Calculated properties

r²SCAN+rVV10//rev-vdW-DF2 run on the reaction iPr-amd* + HCOOH* → HiPr-amd* + HCOO* on Co(0001), HiPr-amd: N,N'-diisopropylacetamidine, iPr-amd: N,N'-diisopropylacetamidinate (remark: the same calculation in rev-vdW-DF2 missed its lab check) finished: transition-state energy relative to the separately adsorbed reactants = 0.38 eV
PBEsol ΔSCF on r²SCAN+rVV10 geometries run on hydroxylated hexagonal La2O3(0001), with 10.0 OH per nm², C atom (bonded to O and 2 C, and to O of the surface) of intact adsorbed acetylacetone (enol), coverage 0.83 per nm² (remark: its lab check passed, but had no case like this; one of several forms of this termination; the surface is metastable, as it has a lower form; at best metastable, as a reacted form is lower; a bond of the surface opens; a little less sure, as it converged slowly) finished: E_B(C 1s) (adsorbate-free surface E_vac = 0, calibrated to one experimental line) = 291.26 eV
rev-vdW-DF2 run on SiH3Cl* dissociation to SiH3* + Cl* on the Ru/Si termination of CsCl-type RuSi(110), Cl-precovered at 7.2 nm⁻², in-plane cell area 0.97 nm² (remark: not checked against measurements; the layer rearranges into a higher form than its reference, and a lower one may exist) finished: surface reaction energy ΔE, each adsorbate in its own cell = 0.42 eV
ωB97M-V/SMD//B3LYP-D4 run on aqueous oxidation of the Si-H bond of SiF3-H by H2O2 with F⁻, 1 mol dm⁻³ preassociated etchant, 3 further water molecules treated explicitly, oxidation in more than one elementary step (remark: this method missed its lab check) finished: electronic part (gas phase) of the Gibbs activation barrier at 25 °C = 122.3 kJ/mol, implicit solvation contribution to the free energy barrier at 25 °C = -52.0 kJ/mol, ZPE correction to the activation free energy at 25 °C = -3.5 kJ/mol, thermal contribution to the activation enthalpy (excluding zero-point energy) at 25 °C = -6.1 kJ/mol, entropic component of the activation free energy (−TΔS, 25 °C) = 14.6 kJ/mol
r²SCAN ΔSCF on r²SCAN+rVV10 geometries run on Ru(0001), with a full layer of H in fcc hollows, O atom (bonded to C and Si; one of 3 alike) of intact adsorbed (3-aminopropyl)triethoxysilane, coverage 0.63 per nm² (remark: not checked against measurements; at best metastable, as a reacted form is lower) finished: initial-state part of the O 1s shift (relative to O bonded to C and Si in gaseous APTES, after adding the adsorbate-free surface's work function) = 1.08 eV
PBEsol ΔSCF on r²SCAN+rVV10 geometries run on amorphous HfO2 bearing 6.7 fluorine atoms per square nanometer, C atom (bonded to 3 H and In; C-In 2.14 Å) of intact adsorbed InMe3, 0.84 nm⁻² coverage (remark: its lab check passed, but had no case like this; one small patch, and a learned potential made the glass; the surface is metastable, as it has a lower form) finished: E_B(C 1s) (adsorbate-free surface E_vac = 0, calibrated to one experimental line) = 288.95 eV
RPBE//rev-vdW-DF2 run on reaction Ir(cod)(Cp)* → Ir(cod)* + (Cp)* on Ir(100), cod: 1,5-cyclooctadiene (remark: DFT didn't follow the whole path) finished: transition-state energy relative to the adsorbed reactant = 0.19 eV, transition-state energy referenced to the vapor-phase reactant = 0.12 eV
ωB97X-D3(BJ) run on the reactant complex of the gas-phase protolysis Al(C2H5)3 + CH3SH → Al(C2H5)2(CH3S) + C2H6, singlet finished: entropy change from the isolated reactants at 298 K and 1 bar = -165.9 J/(mol K), overall charge on the first reactant's atoms by Hirshfeld (stockholder) partitioning = -0.29 e
DD-r²SCAN run on HfZrO4 (Pc, monoclinic), nitrogen atom occupying an oxygen lattice site, at an O site coordinated by 2 Hf and 1 Zr (mean distance 2.11 Å), magnetic moment 1 μB in charge state 0 and 0 μB in charge state -1, metastable configuration in charge state -1 (remark: one charge is never the lowest (negative U)) finished: ε(0/-1) − E_v = 2.73 eV, E_c − ε(0/-1) = 3.60 eV
r²SCAN+rVV10 run on ZrO2 in the antipolar Pbca structure with a cation-site Sn doping level of 6.25%, in-plane lattice fixed to the polar phase's (111) plane at -2% biaxial strain, most stable orientation of this phase, one Zr30Sn2O64 special quasirandom structure finished: Sn effective coordination number = 6.8, mean interatomic distance from Sn to its bonded neighbors = 2.115 angstrom, Zr effective coordination number = 6.8, mean interatomic distance from Zr to its bonded neighbors = 2.137 angstrom, O effective coordination number = 3.4, mean interatomic distance from O to its bonded neighbors = 2.133 angstrom
LAK on r²SCAN geometries run on amorphous In-Ga-Zn-O (In:Ga:Zn = 2:1:3), Ga atom (bonded to 4 O at 1.80 to 1.90 Å), non-defective cell, melt-quench realization 5 (remark: such values missed their lab check; a learned potential made the glass) finished: ⁷¹Ga C_Q = 18.9 MHz
RPA@PBEsol//r²SCAN+rVV10 run on α-cristobalite SiO2(101) with 4.9 Si-CH3 per nm² and adsorbed Mo(CO)6, 0.61 intact molecules per nm² (remark: not checked against measurements) finished: binding energy to the surface (negative if bound) = -0.27 eV
HSE06 on r²SCAN geometries run on amorphous In-Ga oxide (In:Ga = 1:1), O atom (bonded to 1 In and 2 Ga; 3.02 Å from the defect) at an O vacancy (charge +2; the missing O was bonded to 3 In; nearest metals In at 2.7 Å, In at 2.7 Å, Ga at 2.8 Å, In at 2.9 Å and In at 3.2 Å) (remark: such values missed their lab check; a learned potential made the glass) finished: ¹⁷O QCC (C_Q) = 5.18 MHz
HSE06 on r²SCAN geometries run on amorphous In-Ga-Zn-O (In:Ga:Zn = 2:3:1), O atom (bonded to 2 Ga and 1 Zn; 1.90 Å from the defect) at interstitial H (charge +1; as a hydroxyl; nearest metals Zn at 2.5 Å, Ga at 2.6 Å, In at 2.6 Å, In at 2.7 Å and In at 2.7 Å) (remark: such values missed their lab check; a learned potential made the glass) finished: ¹⁷O QCC (C_Q) = 6.00 MHz
r²SCAN on HSE06 geometries run on wurtzite AlN, vacancy-sulfur pair (V_Al–S_N), charge -1, spin 1/2, about C1 symmetry, nucleus: N with 4 Al at 1.88 to 1.90 Å, 2.89 Å from the atom with the most spin, the lower in isotropic coupling's size of 2 such (remark: in a test radical the isotropic part was over 25% off the all-electron value) finished: isotropic ¹⁴N hfcc = 4.38 MHz, ¹⁴N anisotropic hyperfine constant b (A∥ = a + 2b) = 2.04 MHz
optB88-vdW//rev-vdW-DF2 run on Co(CO)3(NO)* → Co(CO)2(NO)* + CO* on Si-terminated CoSi2(111) with 3.6 CO nm⁻² preadsorbed, in-plane cell area 1.12 nm² (remark: the same calculation in rev-vdW-DF2 missed its lab check on clean surfaces' barriers; any barrier to entering the layer is left out) finished: transition-state energy referenced to the vapor-phase reactant = -0.18 eV